[rSCAN] Bi2FeAlS6 (space group R3) (remark: doubtful): mean electron mass = 1.80 electron masses
[PBE] Ca₂ZrTiO₆ (space group P4/mmm, No. 123): mean electron mass = 0.62 electron masses
[rev-vdW-DF2] AlB3N4 (space group Pmm2), at 3 GPa: mean electron mass = 0.92 electron masses
[PBE] LuInAl₂O₆ (space group Cm, No. 8): mean electron mass = 0.35 electron masses
[WC] MgZn₅O₆ (space group P3̄m1, No. 164), -3% uniaxial strain along [11-20], other dimensions held: mean electron mass = 0.23 electron masses
[PBE] GeSi₅ (space group P2/m, No. 10), on the lattice of SnSi5: mean electron mass = 0.28 electron masses
[LDA] Ba₂ZnN₂ (space group I4/mmm, No. 139), -1% biaxial strain in the (100) plane (remark: doubtful: the gap is so narrow that the bands may be inverted): mean electron mass = 0.83 electron masses
[PBEsol] Ba₂ZrPbO₆ (space group P4/mmm, No. 123), -1% uniaxial strain along [001]: mean electron mass = 0.21 electron masses
[LDA] Pb₃ZrTi₂O₉ (space group Pmm2, No. 25), +2% biaxial strain in the (010) plane (remark: doubtful): mean electron mass = 1.04 electron masses
[PBE] SrCaO2 (space group R-3m), +2.4% uniaxial strain along [0001]: mean electron mass = 0.55 electron masses
[PBE] YScAlN₃ (space group P3m1, No. 156): mean electron mass = 0.29 electron masses
[PBE] ordered CdS₀.₇₅Se₀.₂₅ (space group P4̄3m, No. 215), +2% uniaxial strain along [110], other dimensions held: mean electron mass = 0.09 electron masses